Simulation summary

Compound	Functional	Remark	Result	lab value
rhombohedral RbLuS₂ (101̄4) with a cubic TaN (100) overlayer	r2SCAN+rVV10 with HSE06 band edges	this method failed a lab check: a barrier's change between two metals on one substrate	Schottky barrier to the conduction band 0.908 eV; Schottky barrier to the valence band 2.32 eV	-
hexagonal BaNiO₃ (112̄0) with a tetragonal WSi₂ (001) overlayer	r2SCAN+rVV10 with HSE06 band edges	this method failed a lab check: a barrier's change between two metals on one substrate	Schottky barrier to the conduction band 0.370 eV; Schottky barrier to the valence band 2.83 eV	-
Ti-ended PbTiO₃ (100) (tetragonal perovskite type) with a Rh (111) overlayer	r2SCAN+rVV10 with HSE06 band edges	-	Schottky barrier to the conduction band 1.12 eV	-
P4/mmm TiAlN2(001) [rock salt (100)] on Pca21 ZrO2(110)	r2SCAN+rVV10 with HSE06 band edges	this method failed a lab check: a barrier's change between two metals on one substrate	Schottky barrier to the conduction band 1.16 eV; Schottky barrier to the valence band 4.34 eV	-
tetragonal BaSe₃ (101) with a cubic ScPt (110) overlayer	r2SCAN+rVV10 with HSE06 band edges	this method failed a lab check: a barrier's change between two metals on one substrate	Schottky barrier to the conduction band 0.951 eV; Schottky barrier to the valence band 0.906 eV	-
rhombohedral CaGa₂As₂ (101̄4) with an antifluorite Ir₂P (100) overlayer	r2SCAN+rVV10 with HSE06 band edges	this method failed a lab check: a barrier's change between two metals on one substrate	Schottky barrier to the conduction band 0.718 eV; Schottky barrier to the valence band -0.315 eV	-
monoclinic Ga₂O₃ (100) with a cubic RuAl (100) overlayer	r2SCAN+rVV10 with HSE06 band edges	this method failed a lab check: a barrier's change between two metals on one substrate	Schottky barrier to the conduction band -0.123 eV; Schottky barrier to the valence band 4.29 eV	-
TiN (100)/single-layer ZrSe₃	r2SCAN+rVV10 with HSE06 band edges	the sheet didn't stay whole; this method failed a lab check: a barrier's change between two contacts, against spectra	Schottky barrier to the conduction band 0.332 eV; Schottky barrier to the valence band 0.892 eV	-
monoclinic Al₂O₃ (100) with a bcc Mo (100) overlayer	r2SCAN+rVV10 with HSE06 band edges	this method failed a lab check: a barrier's change between two metals on one substrate	Schottky barrier to the conduction band 1.72 eV; Schottky barrier to the valence band 4.91 eV	-
tetragonal BaO₂ (001) with a trigonal Ta₂C (0001) overlayer	r2SCAN+rVV10 with HSE06 band edges	this method failed a lab check: a barrier's change between two metals on one substrate	Schottky barrier to the conduction band 3.01 eV; Schottky barrier to the valence band 0.843 eV	-
tetragonal HgI₂ (001) with a tetragonal Sr₂Nb₅O₉ (001) overlayer	r2SCAN+rVV10 with HSE06 band edges	this method failed a lab check: a barrier's change between two metals on one substrate	Schottky barrier to the conduction band -0.00966 eV; Schottky barrier to the valence band 1.78 eV	-
tetragonal CdGeAs₂ (110) with a cubic LaPb₃ (110) overlayer	r2SCAN+rVV10 with HSE06 band edges	this method failed a lab check: a barrier's change between two metals on one substrate	Schottky barrier to the conduction band -0.0253 eV; Schottky barrier to the valence band 0.479 eV	-
hexagonal Li₃P (101̄0) with an orthorhombic Pt₃Ge₂ (001) overlayer	r2SCAN+rVV10 with HSE06 band edges	this method failed a lab check: a barrier's change between two metals on one substrate	Schottky barrier to the conduction band 0.620 eV; Schottky barrier to the valence band 0.665 eV	-
film of Mo on In₂AsP (001)	r2SCAN with HSE06 band edges	this method failed a lab check: a barrier's change between two contacts on one III–V crystal; this method failed a lab check: a barrier's change between two nitrides or other such compounds on Si or Ge	Schottky barrier to the conduction band -0.0500 eV; Schottky barrier to the valence band 0.801 eV	-
I4/mmm WSi2(001) on Pnma SrV2O6(100)	r2SCAN+rVV10 with HSE06 band edges	this method failed a lab check: a barrier's change between two metals on one substrate	Schottky barrier to the conduction band 0.491 eV; Schottky barrier to the valence band 3.71 eV	-
Ta₂O₅ (100) (B-type pentoxide type) with an Ir (111) overlayer	r2SCAN+rVV10 with HSE06 band edges	-	Schottky barrier to the conduction band 1.34 eV	-
trigonal SrGeTeO₆ (0001) with a hexagonal C (0001) overlayer, fit 3	r2SCAN+rVV10 with HSE06 band edges	this method failed a lab check: a barrier's change between two metals on one substrate	Schottky barrier to the conduction band 3.96 eV; Schottky barrier to the valence band 1.29 eV	-
cubic SrSe (100) with a tetragonal CrO₂ (100) overlayer	r2SCAN+rVV10 with HSE06 band edges	this method failed a lab check: a barrier's change between two metals on one substrate	Schottky barrier to the conduction band 2.78 eV; Schottky barrier to the valence band 0.159 eV	-
CaO (001) (rock salt type) with an Ag (111) overlayer	r2SCAN+rVV10 with HSE06 band edges	-	Schottky barrier to the conduction band 3.01 eV	-
film of Sr₅Ge₃ on Ge (111)	r2SCAN with HSE06 band edges	-	Schottky barrier to the conduction band 0.694 eV; Schottky barrier to the valence band -0.0413 eV	-
HfO₂ (100) (polar orthorhombic hafnia structure) with a Rh (111) overlayer	r2SCAN+rVV10 with HSE06 band edges	-	Schottky barrier to the conduction band 2.46 eV	-
cubic RuSi (100) with a trigonal Ti₂O (101̄0) overlayer	r2SCAN+rVV10 with HSE06 band edges	this method failed a lab check: a barrier's change between two metals on one substrate	Schottky barrier to the conduction band 0.427 eV; Schottky barrier to the valence band 0.269 eV	-
cubic MgSe₂ (100) with a cubic AuZn (100) overlayer, fit 2	r2SCAN+rVV10 with HSE06 band edges	this method failed a lab check: a barrier's change between two metals on one substrate	Schottky barrier to the conduction band 1.09 eV; Schottky barrier to the valence band 1.58 eV	-
Fm-3m Cu(111) on F-43m BeSe(111)A, fit 3	r2SCAN+rVV10 with HSE06 band edges	this method failed a lab check: a barrier's change between two metals on one substrate	Schottky barrier to the conduction band 1.60 eV; Schottky barrier to the valence band 1.73 eV	-
α-SeO₂ (100) with a β-Ta₂N (101̄0) overlayer	r2SCAN+rVV10 with HSE06 band edges	this method failed a lab check: a barrier's change between two metals on one substrate	Schottky barrier to the conduction band 2.15 eV; Schottky barrier to the valence band 2.87 eV	-
orthorhombic Sr₂Ge (100) with a fcc Cu (100) overlayer, fit 3	r2SCAN+rVV10 with HSE06 band edges	this method failed a lab check: a barrier's change between two metals on one substrate	Schottky barrier to the conduction band 0.215 eV; Schottky barrier to the valence band 0.568 eV	-
rhombohedral RbLuS₂ (101̄4) with a cubic TiN (100) overlayer	r2SCAN+rVV10 with HSE06 band edges	this method failed a lab check: a barrier's change between two metals on one substrate	Schottky barrier to the conduction band 0.615 eV; Schottky barrier to the valence band 2.62 eV	-
SiC (110) [F4̄3m] with a trigonal SiTe₂ (0001) overlayer	r2SCAN+rVV10 with HSE06 band edges	this method failed a lab check: a barrier's change between two metals on one substrate	Schottky barrier to the conduction band 0.678 eV; Schottky barrier to the valence band 1.55 eV	-
cubic BaF₂ (110) with a tetragonal Ni₃P (110) overlayer	r2SCAN+rVV10 with HSE06 band edges	this method failed a lab check: a barrier's change between two metals on one substrate	Schottky barrier to the conduction band 3.57 eV; Schottky barrier to the valence band 5.27 eV	-
ferroelectric orthorhombic HfO₂ (110) with a bcc Nb (110) overlayer, fit 3	r2SCAN+rVV10 with HSE06 band edges	this method failed a lab check: a barrier's change between two metals on one substrate	Schottky barrier to the conduction band 1.73 eV; Schottky barrier to the valence band 4.31 eV	-
Co on GaAs(001)	r2SCAN with HSE06 band edges	this method failed a lab check: a barrier's change between two contacts on one III–V crystal; this method failed a lab check: a barrier's change between two nitrides or other such compounds on Si or Ge	Schottky barrier to the conduction band 0.675 eV; Schottky barrier to the valence band 0.551 eV	Co on GaAs: Schottky barrier for electrons = 0.86 eV (300 K, n-type, highest reported value), Schottky barrier for holes = 0.61 eV (p-type, I-V)
orthorhombic BaGeO₃ (001) with a rhombohedral Pt₂Te₃ (0001) overlayer	r2SCAN+rVV10 with HSE06 band edges	this method failed a lab check: a barrier's change between two metals on one substrate	Schottky barrier to the conduction band 2.92 eV; Schottky barrier to the valence band 2.58 eV	-